Simulation summary

largely disordered Be$_{3}$Zr gate on hafnium oxide, with 4.5 interfacial O atoms per nm²; r2SCAN (remark: a learned potential made the glass; this method failed its lab check); effective work function: 3.507 eV